Crystal  Symmetry  Theory  Remark  Bandgap difference (lowest direct − fundamental, DD-r2SCANH) [eV]
orthorhombic silicon diarsenide  -  DD-r2SCANH with spin-orbit coupling  -  0.14
Sr₄LiSi₄N₈F  No. 104  DD-r2SCANH with spin-orbit coupling  -  0.00
BN  Fmm2  DD-r2SCANH  -  1.31
Sc2TeS2  Immm  DD-r2SCANH with spin-orbit coupling  -  0.56
CuSmS₂  No. 14  DD-r2SCANH  4f levels left out  0.00
NaLaS2  I41/amd  DD-r2SCANH with spin-orbit coupling  -  0.00
Hf₂CuTlSe₅  No. 63  DD-r2SCANH with spin-orbit coupling  -  0.01
Al₂GaP₃  No. 9  DD-r2SCANH with spin-orbit coupling  -  0.37